Computed values

formula & symmetry & method & result \\
\hline
rhombohedral sodium barium protactinium oxide (NaBa3PaO6) & R-3c & r2SCAN & one-dimensional r.m.s. amplitude of vibration of sodium atoms at 298 K 0.132 Å; one-dimensional r.m.s. amplitude of vibration of barium atoms at 298 K 0.091 Å; one-dimensional r.m.s. amplitude of vibration of protactinium atoms at 298 K 0.069 Å; one-dimensional r.m.s. amplitude of vibration of oxygen atoms at 298 K 0.115 Å \\
tetragonal neodymium molybdenum oxide (Nd2Mo2O7) & I41/a & r²SCAN+U & one-dimensional r.m.s. amplitude of vibration of neodymium atoms at 298 K 0.082 Å; one-dimensional r.m.s. amplitude of vibration of molybdenum atoms at 298 K 0.055 Å; one-dimensional r.m.s. amplitude of vibration of oxygen atoms at 298 K 0.077 Å \\
orthorhombic tantalum boride (Ta5B6) & Cmmm & r2SCAN & one-dimensional r.m.s. amplitude of vibration of tantalum atoms at 298 K 0.042 Å; one-dimensional r.m.s. amplitude of vibration of boron atoms at 298 K 0.060 Å \\
Ru & P63/mmc & r2SCAN & one-dimensional r.m.s. amplitude of vibration of ruthenium atoms at 298 K 0.055 Å \\
orthorhombic gallium vanadium oxide (GaVO3) & Cmcm & r²SCAN+U & one-dimensional r.m.s. amplitude of vibration of gallium atoms at 298 K 0.063 Å; one-dimensional r.m.s. amplitude of vibration of vanadium atoms at 298 K 0.056 Å; one-dimensional r.m.s. amplitude of vibration of oxygen atoms at 298 K 0.069 Å \\
monoclinic gallium selenide (GaSe) & C2/m & r²SCAN+rVV10 & one-dimensional r.m.s. amplitude of vibration of gallium atoms at 298 K 0.113 Å; one-dimensional r.m.s. amplitude of vibration of selenium atoms at 298 K 0.110 Å \\
o-PSi & - & r²SCAN+rVV10 & one-dimensional r.m.s. amplitude of vibration of silicon atoms at 298 K 0.094 Å; one-dimensional r.m.s. amplitude of vibration of phosphorus atoms at 298 K 0.097 Å \\
monoclinic BNOSr & P21/c & r2SCAN & one-dimensional r.m.s. amplitude of vibration of strontium atoms at 298 K 0.086 Å; one-dimensional r.m.s. amplitude of vibration of boron atoms at 298 K 0.078 Å; one-dimensional r.m.s. amplitude of vibration of oxygen atoms at 298 K 0.094 Å; one-dimensional r.m.s. amplitude of vibration of nitrogen atoms at 298 K 0.086 Å \\
tetragonal cesium thallium cadmium chloride (CsTl2CdCl5) & I4/mcm & r²SCAN+rVV10 & one-dimensional r.m.s. amplitude of vibration of cesium atoms at 298 K 0.176 Å; one-dimensional r.m.s. amplitude of vibration of thallium atoms at 298 K 0.208 Å; one-dimensional r.m.s. amplitude of vibration of cadmium atoms at 298 K 0.160 Å; one-dimensional r.m.s. amplitude of vibration of chlorine atoms at 298 K 0.177 Å \\
inverse perovskite CInTi3 & - & r2SCAN & one-dimensional r.m.s. amplitude of vibration of titanium atoms at 298 K 0.071 Å; one-dimensional r.m.s. amplitude of vibration of indium atoms at 298 K 0.070 Å; one-dimensional r.m.s. amplitude of vibration of carbon atoms at 298 K 0.066 Å \\
AgPb4O4Cl & P4/n & r²SCAN+rVV10 & one-dimensional r.m.s. amplitude of vibration of silver atoms at 298 K 0.138 Å; one-dimensional r.m.s. amplitude of vibration of lead atoms at 298 K 0.119 Å; one-dimensional r.m.s. amplitude of vibration of oxygen atoms at 298 K 0.138 Å; one-dimensional r.m.s. amplitude of vibration of chlorine atoms at 298 K 0.141 Å \\
monoclinic cesium lithium chloride (CsLiCl2) & C2/c & r²SCAN+rVV10 & one-dimensional r.m.s. amplitude of vibration of cesium atoms at 298 K 0.170 Å; one-dimensional r.m.s. amplitude of vibration of lithium atoms at 298 K 0.162 Å; one-dimensional r.m.s. amplitude of vibration of chlorine atoms at 298 K 0.170 Å \\
monoclinic bismuth scandium selenide (BiScSe3) & P21/m & r²SCAN+rVV10 & one-dimensional r.m.s. amplitude of vibration of bismuth atoms at 298 K 0.131 Å; one-dimensional r.m.s. amplitude of vibration of scandium atoms at 298 K 0.107 Å; one-dimensional r.m.s. amplitude of vibration of selenium atoms at 298 K 0.110 Å \\
cubic Zr-Pd-Sn compound ZrPdSn & F-43m & r2SCAN & one-dimensional r.m.s. amplitude of vibration of zirconium atoms at 298 K 0.067 Å; one-dimensional r.m.s. amplitude of vibration of palladium atoms at 298 K 0.070 Å; one-dimensional r.m.s. amplitude of vibration of tin atoms at 298 K 0.070 Å \\
Er2ZnS4 & Pnma & r2SCAN & one-dimensional r.m.s. amplitude of vibration of erbium atoms at 298 K 0.093 Å; one-dimensional r.m.s. amplitude of vibration of zinc atoms at 298 K 0.110 Å; one-dimensional r.m.s. amplitude of vibration of sulfur atoms at 298 K 0.095 Å \\
rhombohedral sodium magnesium chloride (NaMgCl3) & R-3 & r2SCAN & one-dimensional r.m.s. amplitude of vibration of sodium atoms at 298 K 0.149 Å; one-dimensional r.m.s. amplitude of vibration of magnesium atoms at 298 K 0.121 Å; one-dimensional r.m.s. amplitude of vibration of chlorine atoms at 298 K 0.133 Å \\